Ca2LaTaN4 (Pmn21), neutral N vacancy (site 2 of 3), 32-atom cell | DD-r²SCANH | theoretical energy gap between occupied and unoccupied states 1.202 eV | total magnetic moment per cell 1 μ_B | maximum local spin moment 0.092 μ_B
wurtzite indium(III) arsenide (No. 186), point defect Ru_In, 5.56% Ru | SOGGA | theoretical energy gap between occupied and unoccupied states 0.000 eV
Ga7AlTe2Se6 (P3m1), I substituting for Se (site 5 of 6), 1 in 18 | HLE16 | theoretical energy gap between occupied and unoccupied states 0.000 eV
Sn3Zr2S5Se5 (No. 156), point defect I_Se (site 5 of 5), 1 in 15 | r²SCAN+D3(BJ) | theoretical energy gap between occupied and unoccupied states 0.000 eV